Computed values

Compound, Symmetry, System, Theory, Remark, Result
tetragonal BaAg2In2, "P4/nmm, no. 129", "(100) facet, 9.5-Å-thick slab", HSE06, doubtful: it includes the strain energy of another functional's geometry, surface energy 0.63 J/m²
Li2NiO2, -, "(0001) film, about 10 Å thick, with Cu for the outermost Li", r2SCAN, -, WF 4.32 eV
trigonal La3CrAl3Ge2, "P31m, no. 157", "neutral v_Ge center, vs. pure elements, 27 atoms/cell", AM05, doubtful: it includes the strain energy of another functional's geometry, defect formation energy 2.36 eV
tetragonal Ca3LaY4C16, "I4mm, no. 107", -, PET-OMAD-S (machine-learned potential), -, V/N 14.4 Å3/atom
monoclinic Si5C, "Cm, no. 8", -, HSE06, -, "near-Fermi-level density of states (DOS, window half-width ≈ 0.4 eV) 0.016 states/eV per atom"
Au3Ag4, -, "(001) film, about 12 Å thick, with Pd for the outermost Ag", HSE06, -, "near-Fermi-level density of states (DOS, window half-width ≈ 0.2 eV) 0.261 states/eV per atom"
tetragonal YNi2SiP, "I4mm, no. 107", -, vdW-DF-cx, -, lowest zone-center optical phonon frequency (negative if imaginary) 167.5 cm-1
hexagonal Ba2Ag2AsSb, "P-6m2, no. 187", "neutral v_As center, calculated in a cell of 24 atoms", r2SCAN, -, average outward displacement of the defect's nearest neighbors 0.080 Å; max. displacement of host atoms 0.080 Å
tetragonal CdZn4S4Se, "I-4m2, no. 119", "(100) facet, 7.8-Å-thick slab", HSE06, -, calculated bandgap 3.02 eV
orthorhombic Ti2PdSiGe, "Pmc21, no. 26", -, r2SCAN, -, "near-Fermi-level density of states (DOS, window half-width ≈ 0.4 eV) 0.579 states/eV per atom; VRH shear modulus G 90.44 GPa; Hill-averaged Young's modulus 227.8 GPa; energy of mixing ΔE_mix (reference states: Ti2PdSi2 and Ti2PdGe2, both in space group P4/mbm) 1.697 meV/atom; Poisson's ratio from the Hill-averaged bulk and shear moduli 0.259; longitudinal wave velocity of the polycrystalline aggregate 6.489 km s⁻¹"
monoclinic Mg4TiSiO8, "C2/m, no. 12", -, r2SCAN+D3(BJ)-ATM, -, calculated max. energy gap near EF 3.198 eV; calculated occupied-unoccupied gap 3.198 eV
monoclinic Ga2Al3Sb4P, "Cm, no. 8", -, PBEsol+D3(BJ), doubtful: it includes the strain energy of another functional's geometry, "energy of mixing ΔE_mix (reference states: Ga2Al3Sb5 and Ga2Al3P5, both in space group Cm) 30.36 meV/atom"